Simulation summary

Within WC, the (1 0 0) Mg₃WRh₄ surface (#139) (4.3 Å thick layer) (remark: doubtful: it includes the strain energy of another functional's geometry) is found to have a surface energy σ of 1.87 J/m^2.
Sr₂Cu₂GeSi (#99) was studied in DFT-PBEsol, where its volume per atom equals 21.3 Å³/atom.
Ge substituting for S in CuAu-ordered CuInS2 (P-4m2) (1 in 16) was studied in MS0 (remark: doubtful: it includes the strain energy of another functional's geometry), where its substitution energy E_sub equals 2.31 eV.
Within N12, the (010) surface of CaYPt2 (Amm2) (9.6 Å film) (remark: doubtful: it includes the strain energy of another functional's geometry) is found to have a surface energy σ of 1.29 J/m^2.
Within BEEF-vdW, TaGe (F-43m) is found to have a N(E) within ~0.4 eV of EF of 0.866 states/eV per atom.
the (1 1 0) Zr₅Zn surface (#123) (8.9 Å thick layer) was studied in DFT (r2SCAN), where its average nearest-neighbor distance equals 2.959 Å, its vertical distance between the film's topmost and bottommost nuclei equals 6.981 Å and its shortest interatomic distance d_min equals 2.849 Å.
β′-MoO3 (P21/c) was studied in DFT (LDA), where its calculated maximum gap around the Fermi energy equals 1.613 eV and its calculated energy gap between occupied and unoccupied states equals 1.613 eV. In experiments on MoO3 (Pnma), the band gap is 2.9 eV.
ScHfIrCu (#216) was studied in SevenNet-0 (machine-learned potential), where its softest optical mode frequency at q = 0 (negative if unstable) equals 24.29 cm^-1.
Within DFT-PBEsol, the (101) surface of Sc4Zn (I4/mmm) (12.7 Å film) is found to have a surface energy σ of 1.50 J/m^2.
Within HISS, ZrTiTe₄ (#10) is found to have a N(E) within ~0.4 eV of EF of 0.193 states/eV per atom.
Within DFT-PBEsol, Li6Be3Si2Ge (Imm2) is found to have a volume per atom of 11.9 Å³/atom.
Ge_{Se} in beta-gallium(II) selenide (#194) (1/16 substitution) was studied in r2SCAN+rVV10, where its substitution energy E_sub equals 2.87 eV.
Within DFT (r2SCAN), the (112̄0) MgCrF₆ surface (#149) (12.0 Å thick layer) is found to have a highest spin magnetic moment among all atomic sites of 1.845 μB.
Within rVV10, neutral Va_{O} (next to 2 Al and 2 Zr) in Al₄ZrTiO₁₀ (#38) (simulation box of 48 atoms) is found to have a calculated maximum gap around the Fermi energy of 2.271 eV and a calculated energy gap between occupied and unoccupied states of 0.925 eV.
In_{Sn} in Ca₃PtGa₃Sn₂ (#157) (1/6 substitution) was studied in DFT (r2SCAN), where its cell length a equals 7.271 Å, its c-axis lattice parameter equals 4.429 Å, its average of the 9 shortest interatomic distances from the doping site equals 3.060 Å and its relative change in mean atomic volume equals 0.205 %.
Within hybrid DFT (HSE06), Hg substituting for Au in AuZnGe (F-43m) (1 in 8) (remark: doubtful) is found to have a substitution energy E_sub of 0.81 eV.